| formula | symmetry | system | theory | remark | result | measured |
|---|---|---|---|---|---|---|
| potassium cadmium trichloride | No. 221 | - | revPBE+D3(BJ) | - | theoretical min. direct gap 2.512 eV | - |
| Al5P4Bi | No. 82 | - | revPBE+D3 | - | V/N 22 A^3/atom | - |
| C36 Laves phase NbCo2 | - | pressurized to 20 GPa | r2SCAN | - | density of states N(E) averaged over approximately E_F ± 0.4 eV 1.299 states/eV per atom | - |
| Co3InN | No. 221 | - | revPBE | - | theoretical band gap 0.0 eV | - |
| Zr9V4Rh | No. 194 | - | PBE | - | V/N 20 A^3/atom | - |
| LuInGaAlO6 | Cm | +2.4% uniaxial strain along [010] | PBEsol | - | theoretical band gap 1.9 eV | - |
| WMo2Si6 | No. 21 | -4.5% biaxial strain in (001), no Poisson relaxation | PBE | - | strain energy 98.29 meV/atom; mean in-plane normal stress in the tension-positive convention -29.00 GPa | - |
| Zn2SSe | No. 156 | pressurized to 2 GPa | r2SCAN+D3(BJ) | - | minimum optical phonon frequency ω_min at the Γ point (imaginary modes negative) 45.28 cm^-1 | - |
| NbWMo2Se8 | P-6m2 | - | r2SCAN | doubtful: it includes the strain energy of another functional's geometry | formation energy from the elements -0.7 eV atom⁻¹ | - |
| FeB-type YNi | - | - | PBEsol | - | density of states N(E) averaged over approximately E_F ± 0.2 eV 0.755 states/eV per atom; T_m 1348 K | melting point = 1070 °C (FeB type) |
| AgCuSn8 | No. 21 | - | PET-MAD-S 1.6 (machine-learned potential) | - | formation energy from the elements 0.1 eV atom⁻¹ | - |
| Ti4Pt3NiGe4 | R3m | - | PBEsol | - | formation energy from the elements -0.8 eV atom⁻¹ | - |
| HfSiC2 | No. 186 | (0001) biaxial strain, ε = +0.5% | LDA | - | V/N 13 A^3/atom | - |
| AlB4N3As2 | No. 8 | pressurized to 2 GPa | r2SCAN+D3(BJ) | - | unit cell dimension a 7.958 Å; lattice parameter b 6.630 Å; c lattice constant 5.007 Å; calculated density 3.465 g/cm3; average nearest-neighbor distance ⟨d_NN⟩ 1.585 Å; minimum distance from B to its nearest neighbors 1.411 Å | - |
| Li2TaNbO6 | No. 146 | (0001) biaxial strain, ε = +3.6% | HSE06@PBE | - | theoretical min. direct gap 5.353 eV | - |
| ferrous chloride | No. 136 | (001) biaxial strain, ε = -0.8% | PBE | not the ground state; doubtful | density of states N(E) averaged over approximately E_F ± 0.2 eV 1.188 states/eV per atom; strain energy 0.299 meV/atom | - |